| crystal | system | functional | shortest bond from adsorbate C to surface Ru [Å] |
|---|---|---|---|
| CF3COOH on the bare ruthenium (0001) surface | non-dissociative adsorption, θ = 0.99 nm⁻² | vdW-DF2 | 2.21 |